Within rev-vdW-DF2, cyclo[CH(O)CH2CH2CHCHCH2CH2CH] adsorbed on Ir(111) (remark: some starts fell apart, so it may be short-lived) is found to have a shortest adsorbate-to-substrate O–Ir bond distance of 2.00 Å, a shortest adsorbate-to-substrate C–Ir bond distance of 2.10 Å, an adsorbate O–C bond length of 1.42 Å, a longest carbon-carbon bond length in the adsorbate of 1.54 Å and an adsorbate C–H bond length of 1.17 Å.

Within LAK + Landauer transport, the Σ3 (112)[1-10] symmetric tilt grain boundary in fluorite CoSi2 (remark: the same calculation in r2SCAN missed its lab check on pure metals' clean boundaries) is found to have a resistance-area product of 1.83 fΩ m², an average reflection probability R of 59.6 % and an areal Landauer conductance of 0.3259 ×10¹⁵ S/m².

An In atom (bonded to 5 O at 2.05 to 2.34 Å) in amorphous InGaZnO_x (In/Ga/Zn molar ratio 4/1/1) (defect-free, melt-quenched sample 3) was studied in LAK on r2SCAN geometries (remark: such values missed their lab check, which had only other elements; a learned potential made the glass), where its ¹¹⁵In NQCC (C_Q) equals 244 MHz.

H2O/α-Al2O3(1-102) (clean surface) (molecularly adsorbed at 0.82 per nm²) was studied in RPBE-D3//r2SCAN+rVV10, where its adsorption energy, defined as E(adsorbate/surface) − E(surface) − E(free adsorbate) equals -1.36 eV.

Within r2SCAN+rVV10, the band of the O-H stretch of hydrogen-bonded OH2 bonded to Hf (3 modes per cell) on hydroxylated (-111) facet of monoclinic HfO2 holding 2.3 H2O molecules per nm² alongside 2.3 terminal and 2.3 bridging OH groups per nm² (slab model with a cell area of 1.3 nm²) (remark: such values missed their lab check in r2SCAN+rVV10) is found to have a harmonic vibrational frequency (intensity-weighted average) of 2874 cm⁻¹ and a harmonic frequency with H replaced by D of 2096 cm⁻¹.

Within HSE06 ΔSCF, a Si atom (bonded to 4 Si at 2.32 to 2.34 Å; 2.8 Å from the defect's centre; 7.7 Å into the Si from the interface) at interstitial H (charge +1; 8.1 Å into the Si from the interface) in a stack of SiO2/Si(001) stack compressed biaxially by 1.5% (remark: atoms' shifts narrowly missed their lab check; one small model of the interface; the frozen core made Si's shifts 12% too large in test molecules) is found to have a Si 2p CLS vs. the average BE inside defect-free Si of 0.35 eV.

Within r2SCAN meta-GGA, an O atom (bonded to 1 In and 2 Ga; 2.88 Å from the defect) at interstitial H (charge +1; as a hydroxyl; nearest metals Ga at 2.4 Å, Ga at 2.4 Å, In at 2.9 Å, In at 3.1 Å and Ga at 3.1 Å) in amorphous InGaZnO_x (In/Ga/Zn molar ratio 2/2/1) (remark: not checked against measurements; a learned potential made the glass; without the cell's charged background, about 0.2 eV higher per unit of positive charge; with the core hole its sign may differ) is found to have an initial-state chemical shift of the O 1s binding energy from its mean in the defect-free film of 0.44 eV and an initial-state O 1s core-level binding energy shift relative to the same atom in the defect-free structure of -0.02 eV.

Within ωB97M-V//ωB97X-D3(BJ), the gas-phase dissociation BMeI → BI + CH3 (remark: not checked against measurements) is found to have a BDE(0 K) of 2.97 eV.

Within a collision-limit estimate on PBE0-D3(BJ), the gas-phase reaction GeHI3 → GeI3 + H (remark: not checked against measurements) is found to have a log10 of an upper bound on the high-pressure rate constant in s⁻¹ at 200 °C of -13.6, a log10 of an upper bound on the high-pressure rate constant in s⁻¹ at 300 °C of -8.3 and a log10 of an upper bound on the high-pressure rate constant in s⁻¹ at 400 °C of -4.6.

Within rev-vdW-DF2 on r2SCAN+rVV10 geometries, one Ca atom on free-standing pristine monolayer 1T-HfS2 (remark: the same calculation in r2SCAN+rVV10 missed its lab check; may not be converged) is found to have an ETS (through-sheet penetration, free atom = 0) of 1.40 eV.

Within HSE06 hybrid DFT, W_{Ga} in CuAu-ordered Ga0.5Al0.5As (P-4m2, tetragonal) (chemically ordered alloy) (remark: spin-orbit coupling matters here, and is left out; less sure for a partly filled d or f shell; a charge may not be stable) is found to have an acceptor ionization energy (0/-1) of 1.75 eV and a (0/-1) charge transition level below the CBM of 0.10 eV.

the reaction RuCl2(CO)3* + AlH2* → RuCl(CO)3* + AlH2Cl* on Al-terminated RuAl(100) was studied in optB88-vdW//rev-vdW-DF2 (remark: this method puts whole depositions too far uphill), where its reaction energy for separately adsorbed reactants and products equals -0.84 eV.